1. tetragonal RhAg3Cu4 [I4/mmm]: GGA-PBEsol formation energy 0.10 eV/atom
2. cubic Nb6Cr8Co8Ge7 [Fm-3m]: GGA-PBE formation energy -0.15 eV/atom
3. monoclinic C6ClI2N3O6 [C2]: SevenNet-0+D3(BJ) (machine-learned potential) formation energy -0.06 eV/atom
4. orthorhombic MgZrSc5Sn [Amm2]: MACE-MPA-0 (machine-learned potential) formation energy -0.20 eV/atom
5. InGaBi2 [C2/m]: SOGGA (remark: doubtful: it includes the strain energy of another functional's geometry) formation energy 0.05 eV/atom
6. orthorhombic ZrW3Si2 [Fmm2]: AM05 (remark: doubtful: it includes the strain energy of another functional's geometry) formation energy -0.33 eV/atom
7. trigonal Zr2TiCN2 [P3m1]: HSE (remark: doubtful: it includes the strain energy of another functional's geometry) formation energy -1.59 eV/atom
8. rhombohedral Mo6AgSe8 [R-3]: PET-OMat-S (machine-learned potential) formation energy -0.48 eV/atom
9. rhombohedral carbon ditelluride [R-3c]: optB86b-vdW (remark: doubtful: it includes the strain energy of another functional's geometry) formation energy 1.17 eV/atom
10. tetragonal CaCu6Si2 [P4/mmm]: PET-OMAD-S (machine-learned potential) formation energy -0.23 eV/atom
11. Mn2NiSn [P4/mmm]: RPA@PBEsol (remark: doubtful: it includes the strain energy of another functional's geometry) formation energy -0.10 eV/atom
12. orthorhombic ordered In0.8Al0.2P0.8Sb0.2 [Imm2]: r2SCAN+rVV10 (remark: doubtful: it includes the strain energy of another functional's geometry) formation energy -0.34 eV/atom
13. tetragonal VCu [P4/mmm]: SCAN (remark: doubtful: it includes the strain energy of another functional's geometry) formation energy 0.10 eV/atom
14. LiAu2F4 [Fd-3m]: r²SCAN formation energy -1.23 eV/atom
15. CdZn3Se3Te [R3m]: GGA-PBEsol formation energy -0.55 eV/atom
16. cubic LiMn3C [Pm-3m]: LDA (remark: doubtful: it includes the strain energy of another functional's geometry) formation energy 0.20 eV/atom
17. tetragonal V4Re3 [I4/mmm]: GGA-PBEsol formation energy -0.29 eV/atom
18. tetragonal Y2Cu2In [P4/mbm]: r²SCAN (remark: doubtful: it includes the strain energy of another functional's geometry) formation energy -0.45 eV/atom
19. tetragonal nickel digermanide [I4/mmm]: SevenNet-0 (machine-learned potential) formation energy 0.10 eV/atom
20. monoclinic strontium aluminum niobate [C2/m]: HSE (remark: doubtful: it includes the strain energy of another functional's geometry) formation energy -3.10 eV/atom
21. trigonal Ti3SeTe5 [P3m1]: rev-vdW-DF2 formation energy -0.79 eV/atom
22. orthorhombic PbCd2SnSe4 [Pmmm]: r²SCAN formation energy -0.56 eV/atom
23. Fe4MnRuPt4Ni2 [P4mm]: GGA-PBEsol formation energy -0.07 eV/atom
24. orthorhombic CoAu3Ni3 [Imm2]: HSE (remark: doubtful: it includes the strain energy of another functional's geometry) formation energy -0.04 eV/atom